magnesium cadmium zinc selenide Mg2CdZn3Se6 (space group P31m, #157) by PET-OMat-S (machine-learned potential) => volume 25.7 Å³ per atom
β-silicon nitride (space group P6_3/m, #176), nitrogen-site carbon (site 1 of 2), site fraction 1/16 by DFT-PBEsol => substitution energy 3.83 eV
kesterite-type Cu2ZnGeTe4, zinc-site aluminum, site fraction 1/5 by r²SCAN+rVV10 (remark: doubtful) => substitution energy 0.13 eV
Li2Zn2AsP (space group P-4m2, #115) by DFT-PBEsol => energy of mixing from LiZnP and LiZnAs in the F-43m structure 4.631 meV/atom